Compound & Case & Functional & Remark & ²⁹Si principal hyperfine coupling constant (smallest in magnitude) [MHz] & ²⁹Si hyperfine parameter A$_{2}$ (principal values ordered by magnitude) [MHz] & Largest-magnitude principal component of A(²⁹Si) [MHz] \\
\hline
β-Si$_{3}$N$_{4}$ & (C$_\text{Si}$ + H$_\text{i}$) complex, charge 0, spin 1/2, about Cs symmetry, nucleus: Si with 4 N at 1.72 to 1.80 Å, 2.93 Å from the atom with the most spin, mean of 2 alike & HSE & this charge is never the stable one; the isotropic part lacks core polarization & -33.2 & -34.2 & -42.1 \\